First-principles data

ThCr2Si2-type barium iron arsenide(100) surface, slab thickness = 7.8 Å by CHGNet 0.3.0 (machine-learned potential) -> surface energy 0.41 J/m2
LiLaSb2 (P4/nmm), (100) surface, 6.5 Å film by SevenNet-0 (machine-learned potential) -> surface energy 0.78 J/m2
InAlN2 (indium aluminum nitride) (No. 156), (11-20) surface, slab thickness = 10.0 Å by PBEsol+D3 (remark: doubtful: it includes the strain energy of another functional's geometry) -> surface energy 1.74 J/m2
intermetallic RuCo(001) surface (No. 10), slab thickness = 12.7 Å by GGA-PBE -> surface energy 2.29 J/m2
ZrTiCS(11-20) surface (No. 160), slab thickness = 8.4 Å by GGA-PBE -> surface energy 1.95 J/m2
Y2Sc2InN5 (C2/m), (100) surface, 9.4 Å film by DFT-LDA -> surface energy 3.06 J/m2
HfTi5N6 (hafnium titanium nitride) (No. 12), (100) surface, slab thickness = 12.9 Å by r²SCAN -> surface energy 1.79 J/m2
intermetallic Ti2PtZn(110) surface (No. 99), slab thickness = 4.6 Å by DFT-LDA (remark: doubtful: it includes the strain energy of another functional's geometry) -> surface energy 1.79 J/m2